Simulation summary

C (Fd-3m), N on C's site next to a vacancy of C, net spin 0 μB at charge +1 and 1 μB at charge 0; r²SCAN (remark: may be a broken-symmetry spin state; such values missed their lab check); energy released on relaxing charge state +1 from the equilibrium geometry of charge state 0 to its own 0.11 eV; Huang–Rhys factor for lattice relaxation after the charge-state change 0 → +1, evaluated in charge state +1 1.4; effective phonon energy ħΩ in charge state +1, along the +1/0 configuration coordinate 84 meV; energy released on relaxing charge state 0 from the equilibrium geometry of charge state +1 to its own 0.12 eV; Huang–Rhys factor for lattice relaxation after the charge-state change +1 → 0, evaluated in charge state 0 1.4; effective phonon energy ħΩ in charge state 0, along the +1/0 configuration coordinate 87 meV
Ti2CN (I4_1/amd), vacancy-assisted zirconium migration, ordered alloy, substitutional on the Ti site, paired with a Ti vacancy; r²SCAN (remark: not checked against measurements; activation energies built on it missed their lab check); Em along [100] 4.67 eV; upper bound on the migration barrier for three-dimensional diffusion 5.02 eV; highest transition-state energy among the impurity hops, referenced to the ground-state impurity–vacancy complex 4.25 eV